At the r²SCAN+rVV10 level, OH-terminated amorphous Al₂O₃ (restructured, HF uptake of 5.4 molecules nm⁻²) (surface unit cell of 1.11 nm²) (remark: a rebuilt layer, which a real surface needn't reach; one patch of a glass that a learned potential made) shows a mean Bader charge before modification of surface O bonded to 1 H of the added atoms of -1.67 e, a Q_Bader (mean, after modification) of surface O bonded to 1 added H of -1.47 e, an average backbond length to Al before the modification for surface O bound to 1 of the added H (intact backbonds only) of 1.833 Å and an average length of the unbroken O–Al back bonds after surface modification, for surface O atoms with 1 added H attached of 1.942 Å. At the transition-state theory on optB88-vdW//r²SCAN+rVV10 level, the reaction [C6H13S]* + HfCl4 → Cl* + [C6H13S]HfCl3 at a full inhibitor layer of hexanethiol (bound by HexSH → C6H13S* + ½ H2; 6.1 per nm²) on clean W(110) (A = 1.48 nm², P = 10 Pa) (remark: not checked against measurements; a higher saddle may lie on the way; an unconfirmed saddle; with estimated vibrations) shows a lg(r_net / s⁻¹) per site, competing pathways excluded, T = 150 °C of -30.5, a lg(r_net / s⁻¹) per site, competing pathways excluded, T = 250 °C of -24.9 and a lg(r_net / s⁻¹) per site, competing pathways excluded, T = 350 °C of -21.0. At the rev-vdW-DF2 level, interstitial fluorine just below the aluminum-terminated (001) surface of θ-phase CuAl₂ (4 F adatoms per cell (5.5 nm⁻²), the most weakly bound one moved to its preferred subsurface site no deeper than 2.15 Å while the rest remain adsorbed) shows a z(F) − z(top atoms of clean surface) of -1.65 Å, a F–Al nearest-neighbour distance of 1.82 Å, a nearest-neighbor F–F distance between this atom and the rest of the layer of 2.73 Å and a net Bader charge of F of -1.03 e. According to transition-state theory on rev-vdW-DF2//r²SCAN+rVV10, dicarbonyl(cyclopentadienyl)cobalt adsorbed on a full inhibitor layer of bis(dimethylamino)dimethylsilane (bound by SiMe2(NMe2)2 → SiC6H17N2* + ½ H2; 1.9 per nm²), less one molecule per cell, on clean Ru(0001) (1.57 nm² surface unit cell) (remark: not checked against measurements; with estimated vibrations) has an Arrhenius desorption activation energy of the intact molecule at 250 °C of 2.96 eV, a log10(k_des/s⁻¹) for molecular desorption at 150 °C of -16.6, a log10(k_des/s⁻¹) for molecular desorption at 250 °C of -9.9 and a log10(k_des/s⁻¹) for molecular desorption at 350 °C of -5.3. According to ωB97M-V//ωB97X-D3(BJ), gaseous InCpCl2 (name: dichloro(cyclopentadienyl)indium) has a cation relaxation energy (E_rearranged − E_neutral geometry) of -0.67 eV and a change in anion energy upon optimization from the neutral structure (anion rearranges) of -1.48 eV. According to r²SCAN on r²SCAN+rVV10 geometries, a C atom (in C10H24N3W; bonded to N and 3 C; one of 2 alike) of the adsorbed product of the step O-H* + W(NtBu)2(NMe2)2 → O-W(NtBu)2(NMe2)* + HNMe2 on α-cristobalite SiO2(101) with 4.9 single silanols per nm² (coverage 0.61 per nm²) (remark: the product may have lower forms) has an initial-state Bader charge of C (no core hole) of 0.43 e, a Q_Bader of C (final state, incl. core-hole charge) of -0.69 e, a number of electrons gained by the adsorbate on core-hole formation from Bader analysis, which overestimates the charge transfer of 0.10 and a range of initial-state C 1s core-level shifts among like atoms (max − min) of 0.13 eV. At the optB88-vdW//rev-vdW-DF2 level, the reaction AlHF* → AlF* + H* on Al/Ir-terminated IrAl(110) (remark: this method puts whole depositions too far uphill; a bond is so stretched that an adsorbate may be little more than its pieces) shows a ΔE_r (each adsorbed species calculated separately) of -0.15 eV. According to r²SCAN+rVV10 on rescaled r²SCAN geometries, interstitial Cl in NiSi (Pnma) (most stable site, Cl takes a site of Si and pushes that atom out, Cl next to 6 Ni and 3 Si, one Si atom moved from its own site to a site of Ni, host Ni displaced off the lattice sites, Cl taken from Cl2 gas) (remark: not checked against measurements; the small cell strains the interstitial, raising its energy) has a solution energy without ZPE correction of 4.57 eV and an impurity solution energy after r2SCAN zero-point correction of 4.59 eV. According to DD-PBE0 on HSE06 geometries, Mo_Hf in m-hafnium(IV) oxide (charge +1, spin 1/2, about C1 symmetry, nucleus: Hf with 7 O at 2.03 to 2.24 Å, 3.29 Å from the atom with the most spin) has an atomic spin population (Voronoi partitioning) of 0.001 electrons. According to CCSD(T)//ωB97X-D3(BJ), the gas-phase dissociative electron attachment e⁻ + MgCl(SMe) → Mg(SMe)⁻ + Cl (remark: not checked against measurements) has a thermochemical threshold at 0 K of 3.34 eV. At the ωB97M-V/SMD//B3LYP-D4 with no outer waters level, [Mn(NO₃)(H₂O)₅]+ in water (octahedral, sextet, ligand bound by 1 O; ligand, in any protonation state: nitrate) shows a Mn-O(ligand) bond order (Wiberg) of 0.15, a lowest Mn–OH2 Wiberg bond index of 0.15 and a WBI_max(Mn–OH₂) of 0.16. According to r²SCAN + SOC, orthorhombic Y₂Rh₃Sn₅ (No. 36) (DFT-r2SCAN optimised structure, a_0 < c_0 < b_0) has an a-axis ρ₀λ figure of merit in the constant-mean-free-path approximation of 10.7 ×10⁻¹⁶ Ω m², a ρλ along the b axis at constant λ of 96.7 ×10⁻¹⁶ Ω m², a (ρ₀λ)_c, constant mean free path of 38.9 ×10⁻¹⁶ Ω m² and a ρλ product (constant mean free path, from the direction-averaged conductivity) of 23.2 ×10⁻¹⁶ Ω m². According to r²SCAN, In solute at the Σ5(210)[001] STGB in bcc Mo (Γ = 1/0.89 atoms/nm²) (remark: this method missed its lab check) has an E_seg at the most favorable segregation site, relative to a substitutional site in bulk Mo (negative if bound) of -1.12 eV. At the HISS level, N_O in a-InGaZnO₄ (cooling rate 3 K/ps) (O site with d(O–Ga) = 1.84 Å and d(O–In) = 2.06, 2.12 Å in the defect-free cell) (remark: a learned potential made the glass; not checked against measurements, and a related check on crystals missed; one site in one model) shows a reaction energy ΔE for V_O (charge 0) + ½N₂ → filled site (charge -1) with E_F at the conduction band minimum (negative if favourable) of -0.70 eV and a reaction energy ΔE for V_O (charge +2) + ½N₂ → filled site (charge -1) with E_F at the conduction band minimum (negative if favourable) of -1.67 eV. According to HSE06 on r²SCAN geometries, an O atom (bonded to 2 Ga and 1 Zn; 2.92 Å from the defect) at an O vacancy holding two H (charge 0; as two H on metals; the missing O was bonded to 3 Ga; nearest metals Ga at 1.9 Å, Ga at 2.0 Å, Ga at 2.4 Å, Ga at 3.3 Å and Ga at 3.4 Å) in amorphous GaZnO_x (Ga/Zn = 2/1) (remark: such values missed their lab check; a learned potential made the glass) has a ¹⁷O quadrupolar coupling constant C_Q of 5.59 MHz. According to ωB97M-V/SMD//B3LYP-D4, the aqueous reaction SiF₃-N(SiH₃)₂ + H₃PO₄ + H₃O⁺ (Si–N cleavage, silicon nitride cluster model) (reactants plus 3 explicit H2O, preformed etchant complex conc. 1 M, associative mechanism) (remark: this method missed its lab check; the change with temperature is unreliable; ωB97M-V's Si-N barriers are far below those from measured etch rates) has a Gibbs free energy barrier at 80 °C (largest rise from the reactants or any preceding minimum) of 46.8 kJ/mol, a log10(k_Eyring/s⁻¹) per bond at 80 °C with 1 mol/L pre-associated etchant of 5.9, a Gibbs free energy barrier at 160 °C (largest rise from the reactants or any preceding minimum) of 63.2 kJ/mol and a log10(k_Eyring/s⁻¹) per bond at 160 °C with 1 mol/L pre-associated etchant of 5.3. At the GGA-PBEsol level, Co on Ga's site in wurtzite GaN (P63mc) (charge -1, 3 unpaired electrons) shows a Co–N distance to the 3 nearest N neighbors of 1.98 Å, a Co–N bond-stretching force constant (3 nearest N neighbours) of 5.8 eV/Å², a d(Co–N) for the 4th nearest N atom of 1.99 Å and a bond-stretching force constant k between Co and its 4th closest N atom of 5.5 eV/Å². According to HSE06, Si on Hf's site in HfSiO4 (I41/amd) (charge +1, spin 1/2, about C1 symmetry, nucleus: O with 1 Si at 1.67 Å and 1 Hf at 2.15 Å, with the most spin) (remark: a lower, rearranged state exists) has a ¹⁷O A-tensor eigenvalue of smallest magnitude of 64.1 MHz, a ¹⁷O A-tensor eigenvalue of intermediate magnitude of 65.2 MHz, a ¹⁷O principal hyperfine coupling constant (largest in magnitude) of -282 MHz and a core correction A_1c to the ¹⁷O Fermi-contact hyperfine coupling of 97.3 MHz. According to HSE06-D3(BJ)//r²SCAN+rVV10, the etch reaction AlF3(s) + THF(g) → AlF3(THF)(g) of bulk solid AlF₃ (R-3c) (remark: only r2SCAN+rVV10 has a lab check's verdict) has an overall reaction energy per removed atom of 1.45 eV. At the DLPNO-CCSD(T)/CBS//B3LYP-D4 plus ωB97M-V/SMD solvation level, the SiF(OH)₂(CH₃) + HF reaction yielding CH₄ + SiF₂(OH)₂ in water (1 mol dm⁻³ in pure water, undissociated forms, no explicit solvent) (remark: checked against only a few measurements; the continuum hydrates HF too weakly) shows a G(products) − G(reactants) at 25 °C of -126.2 kJ/mol. According to r²SCAN+rVV10, N adsorbed on clean NiAl(110), coverage 4.3 nm⁻² (surface unit cell of 0.92 nm²) (remark: a rebuilt layer, which a real surface needn't reach; this method missed its lab check on level shifts) has a vacuum level relative to the Fermi level of 4.67 eV and a Φ(modified) − Φ(unmodified) of -0.20 eV. According to r²SCAN, Ni_La in hexagonal lanthanum sesquioxide (No. 164) (most stable configuration of each charge state) (remark: not checked against measurements) has a (−/2−) charge transition level above the VBM of 2.74 eV, a pressure derivative of the (-1/-2) level position above the valence-band maximum of 35 meV/GPa and a pressure coefficient of the energy separation from the (-1/-2) level up to the CBM of -33 meV/GPa. At the B2GP-PLYP-D3(BJ)//ωB97X-D3(BJ) level, the gas-phase dissociative ionization e⁻ + Rh(acac)(CO) → Rh(CO)⁺ + acac + 2 e⁻ (acac: acetylacetonato) (remark: not checked against measurements) shows a thermochemical threshold at 0 K of 11.47 eV. At the ωB97M-V/SMD//B3LYP-D4 with no outer waters level, the aqueous conversion of [Ti(C9H6NO)(OH)3(H2O)] (distorted octahedral, singlet, ligand bound by 1 phenolic O and 1 ring N) to [Ti(C9H6NO)(OH)3] (trigonal bipyramidal, singlet, ligand bound by 1 phenolic O and 1 ring N) (balanced by liquid water; ligand, in any protonation state: 8-hydroxyquinolinate) (remark: not checked against measurements) shows a standard Gibbs free energy change at 25 °C of 1.4 kJ/mol.